First-principles data

hexagonal Zr10Ir3Bi3O2 (P-62m, no. 189) by GGA-PBEsol → ρ 10.80 g cm⁻³, formation energy with respect to competing phases 117 meV atom⁻¹, total density of states (TDOS) at EF 0.61 per eV per atom
orthorhombic Sr2Pt2Al (Immm, no. 71) by r²SCAN → ρ 8.23 g cm⁻³, formation energy with respect to competing phases 28 meV atom⁻¹, atomisation energy per atom 4.65 eV per atom, total density of states (TDOS) at EF 0.38 per eV per atom
cubic Sc6Ti20IrN27 (Fm-3m, no. 225) by r²SCAN → ρ 5.60 g cm⁻³, formation energy with respect to competing phases 69 meV atom⁻¹, atomisation energy per atom 6.58 eV per atom, total density of states (TDOS) at EF 0.37 per eV per atom
triclinic TaW8Sb15O48 (P1, no. 1) by r2SCANh → ρ 6.96 g cm⁻³
hexagonal Sc4AlZrN4 (P63/mmc, no. 194) by r2SCAN+rVV10 → ρ 4.41 g cm⁻³, formation energy with respect to competing phases 73 meV atom⁻¹, atomisation energy per atom 6.42 eV per atom, total density of states (TDOS) at EF 0.28 per eV per atom
Ga2SbAs (Pmc21) by r2SCAN+rVV10 → ρ 5.50 g cm⁻³, atomisation energy per atom 3.27 eV per atom
tetragonal Ni8FeO9 (I4/mmm, no. 139) by r2SCAN+U → ρ 6.67 g cm⁻³, formation energy with respect to competing phases 22 meV atom⁻¹
K5Pb3CuI12 (P1) by HSEsol → ρ 4.10 g cm⁻³, formation energy with respect to competing phases 32 meV atom⁻¹
GaVO4 (P-1) by r²SCAN → ρ 4.08 g cm⁻³, formation energy with respect to competing phases -20 meV atom⁻¹, atomisation energy per atom 5.48 eV per atom
tetragonal Bi2O2Se (I4/mmm, no. 139) by r²SCAN → ρ 9.43 g cm⁻³, formation energy with respect to competing phases -49 meV atom⁻¹, atomisation energy per atom 3.60 eV per atom
tetragonal MgPt2Al2 (I4/mmm, no. 139) by GGA-PBEsol → ρ 10.19 g cm⁻³, formation energy with respect to competing phases 78 meV atom⁻¹, total density of states (TDOS) at EF 0.29 per eV per atom
MgAl2O4 spinel (Fd-3m, no. 227) by r2SCAN+rVV10 → ρ 3.59 g cm⁻³, formation energy with respect to competing phases -33 meV atom⁻¹, atomisation energy per atom 6.26 eV per atom; vs lab value: density 3.6 g/cm³ (spinel, 298 K), cohesive energy 6.101 eV per atom